DFT results

formula & symmetry & case & functional & V/N [Å³/atom] \\
\hline
orthorhombic CsNaCd$_8$Bi$_6$ & Pmmm & +1.5% biaxial strain in the (001) plane & PET-OMat-S (machine-learned potential) & 34.1 \\